{"compound": "ZrAl", "space_group": "No. 63", "system": "off-stoichiometric, +0.2 at.% Al", "method": "RPBE + dilute-defect thermodynamics", "remark": "the same calculation in r2SCAN missed its lab check on diffusion in compounds; a lower path may exist", "effective activation energy for divacancy-mediated diffusion along the c axis at 300 °C (formation + migration) [eV]": 5.02}
{"compound": "Al3V", "space_group": "I4/mmm", "system": "0.2 at.% excess Al, D022 structure", "method": "r²SCAN + dilute-defect thermodynamics", "remark": "this method missed its lab check on diffusion in compounds; a lower path may exist; uses lower magnetic states in which it wasn't relaxed", "effective activation energy for divacancy-mediated diffusion along the c axis at 300 °C (formation + migration) [eV]": 4.88, "Q_eff (Al interstitial, ∥ c, 300 °C), formation plus migration [eV]": 5.93, "Q_eff (V interstitial, ∥ c, 300 °C), formation plus migration [eV]": 8.69}
{"compound": "Al₃Zr", "space_group": "No. 221", "system": "off-stoichiometric, +0.2 at.% Zr", "method": "r²SCAN + dilute-defect thermodynamics", "remark": "this method missed its lab check on diffusion in compounds; a lower path may exist", "Q_eff for diffusion via divacancies at 300 °C, E_f + E_m [eV]": 4.33}
{"compound": "Al₂Ti", "space_group": "No. 65", "system": "0.2 at.% off stoichiometry on the Ti-rich side, lattice constants a < b", "method": "r²SCAN + dilute-defect thermodynamics", "remark": "this method missed its lab check on diffusion in compounds; a lower path may exist; uses lower magnetic states in which it wasn't relaxed", "total effective activation energy along a for diffusion by vacancy pairs (divacancies) at 300 °C, formation plus migration [eV]": 5.01, "Q_eff (E_f + E_m) for diffusion via Ti interstitials, ∥ a, 300 °C [eV]": 4.71}
{"compound": "NiAl", "space_group": "No. 221", "system": "off-stoichiometric, +0.2 at.% Ni", "method": "PBEsol + dilute-defect thermodynamics", "remark": "the same calculation in r2SCAN missed its lab check on diffusion in compounds; a lower path may exist", "Q_eff for diffusion via divacancies at 300 °C, E_f + E_m [eV]": 3.34, "effective activation energy for diffusion via the Al interstitial at 300 °C (formation + migration) [eV]": 6.11}
{"compound": "Mo₃Al", "space_group": "No. 223", "system": "off-stoichiometric, +0.2 at.% Mo", "method": "RPBE + dilute-defect thermodynamics", "remark": "the same calculation in r2SCAN missed its lab check on diffusion in compounds; a lower path may exist", "Q_eff for diffusion via divacancies at 300 °C, E_f + E_m [eV]": 6.75}
{"compound": "Al3Nb", "space_group": "I4/mmm", "system": "0.2 at.% excess Nb, D022 structure", "method": "PBEsol + dilute-defect thermodynamics", "remark": "the same calculation in r2SCAN missed its lab check on diffusion in compounds; a lower path may exist", "effective activation energy for divacancy-mediated diffusion along the c axis at 300 °C (formation + migration) [eV]": 7.76}